Simulation summary

r²SCAN+rVV10 gives a freestanding (100)-oriented tetragonal HfO2 (P42/nmc) thin film with a thickness of 8 cation layers (Miller indices based on a 3.6 × 3.6 × 5.2 Å unit cell, each surface carrying 3 extra O in peroxide form per 37 Å² cell) (remark: not checked against measurements; it may have no barrier to the lower form; only metastable) a d_1,2 (cation layers numbered from the higher-E_vac surface) of 1.646 Å, a d_2,3 (cation layers numbered from the higher-E_vac surface) of 1.871 Å, a d_3,4 (cation layers numbered from the higher-E_vac surface) of 1.804 Å, a d_4,5 (cation layers numbered from the higher-E_vac surface) of 1.751 Å, a d_5,6 (cation layers numbered from the higher-E_vac surface) of 1.817 Å and a d_6,7 (cation layers numbered from the higher-E_vac surface) of 1.822 Å.